[GGA-PBEsol] InZn6Mg (P-6m2), on the lattice of MgCu6In: density of states within about 0.2 eV of the Fermi level = 0.273 states/eV per atom
[DFT-LDA] PdFe4Cr (F-43m): density of states within about 0.2 eV of the Fermi level = 2.247 states/eV per atom, spin polarisation near the Fermi level = 28.58 %, largest spin moment on one atom = 2.101 μB
[r²SCAN] NiCo2VTa2 (C2/m): density of states within about 0.2 eV of the Fermi level = 0.954 states/eV per atom
[PBEsol+SOC] Ir2SrGe2 (I4/mmm): density of states within about 0.2 eV of the Fermi level = 0.270 states/eV per atom
[GGA-PBEsol] NiAs-type TiS, +1.5% shear strain between [11-20] and [1-100]: density of states within about 0.2 eV of the Fermi level = 0.554 states/eV per atom, mean Fermi velocity = 2.762 10⁵ m/s, energy relative to the unstrained cell = 0.551 meV/atom, shear stress = 0.942 GPa
[optB88-vdW] Ru2CoAl3 (P4/mmm): density of states within about 0.2 eV of the Fermi level = 0.683 states/eV per atom, shear modulus (Hill average) = 104.7 GPa, Young's modulus (Hill average) = 266.4 GPa, elastic constant C11 = 305.7 GPa, elastic constant C12 = 133.7 GPa, elastic constant C13 = 139.0 GPa
[r²SCAN] YSc2N (R-3m): density of states within about 0.2 eV of the Fermi level = 1.145 states/eV per atom, mean Fermi velocity = 1.943 10⁵ m/s, Drude plasma energy (mean over directions) = 2.727 eV, Drude plasma energy (in the basal plane) = 2.798 eV, Drude plasma energy (along c) = 2.579 eV, resistivity times mean free path, ρλ (mean over directions) = 15.24 10⁻¹⁶ Ω m²
[HSE] MgIn3 (I4/mmm): density of states within about 0.2 eV of the Fermi level = 0.367 states/eV per atom, mean Fermi velocity = 13.16 10⁵ m/s